First-principles data

| Compound | Case | Method | Remark | Result |
|---|---|---|---|---|
| (0001) surface of β-Si₃N₄ with NH₂ and NH coverages of 6.0 and 6.0 nm⁻² | C atom (in a molecule with no bond to the surface; bonded to 3 H and N; one of 6 alike) of intact adsorbed HfCp(NMe2)3, coverage 0.67 per nm² | r²SCAN ΔSCF on r²SCAN+rVV10 geometries | its lab check passed, but had no case like this | C 1s BE (vs. E_vac of the adsorbate-free surface, one-point calibration to experiment) 290.18 eV |
| OH-terminated m-HfO₂(001) (7.6 bridging OH nm⁻²) | C atom (in C7H11HfN; bonded to H, 2 C and Hf; one of 5 alike) of the adsorbed product of the step O-H* + O-Hf(C5H5)(NMe2)2* → (O)2Hf(C5H5)(NMe2)* + HNMe2 (earlier: HfCp(NMe2)3 binds at O-H and loses NMe2 as HNMe2), coverage 0.95 per nm² | r²SCAN ΔSCF on r²SCAN+rVV10 geometries | its lab check passed, but had no case like this; the product may have lower forms | C 1s BE (vs. E_vac of the adsorbate-free surface, one-point calibration to experiment) 289.79 eV |
| (101)-oriented α-cristobalite SiO₂ with a single-silanol surface concentration of 4.9 × 10¹⁴ cm⁻² | C atom (in C12H29O4Zr; bonded to H, O and 2 C; C-O 1.40 Å, C-C 1.52 Å; one of 3 alike) of reacted Zr(OiPr)4 (turned into C12H29O4Zr (with H from the slab, on O)), coverage 0.61 per nm² | PBEsol ΔSCF on r²SCAN+rVV10 geometries | its lab check passed, but had no case like this; other products may be lower | C 1s BE (vs. E_vac of the adsorbate-free surface, one-point calibration to experiment) 291.40 eV |
| Al₂O₃ (amorphous, 7.2 surface F per nm²) | C atom (bonded to H and 2 C) of intact adsorbed hexafluoroacetylacetone (enol), coverage 0.90 per nm² | HSE06 ΔSCF on r²SCAN+rVV10 geometries | its lab check passed, but had no case like this; one small patch, and a learned potential made the glass; the surface is metastable, as it has a lower form; less sure, as electrons probably drifted into a level that the hole pulls down | C 1s BE (vs. E_vac of the adsorbate-free surface, one-point calibration to experiment) 292.01 eV |
| bare Mo(110) | C atom (bonded to H, 2 C and Ru, and to Mo of the surface; C-C 1.44 to 1.49 Å, C-Ru 2.18 Å, C-surface Mo 2.46 Å) of intact adsorbed (benzene)(1,3-cyclohexadiene)ruthenium, coverage 0.89 per nm² | RPBE ΔSCF on r²SCAN+rVV10 geometries | its lab check passed, but had no case like this; partly dissociated, with a bond stretched by over 18% | C 1s binding energy (referenced to the Fermi level, calibrated to one measured line) 284.64 eV |
| clean monoclinic ZrO₂(-111) surface | C atom (in C4H9S; bonded to 2 H and 2 C; 2.7 Å above the adsorbate-free surface's top heavy atom) of reacted BuSH (split into C4H9S (on Zr) and H (on O)), coverage 0.75 per nm² | HSE06 ΔSCF on r²SCAN+rVV10 geometries | its lab check passed, but had no case like this; other products may be lower | C 1s BE (vs. E_vac of the adsorbate-free surface, one-point calibration to experiment) 289.74 eV |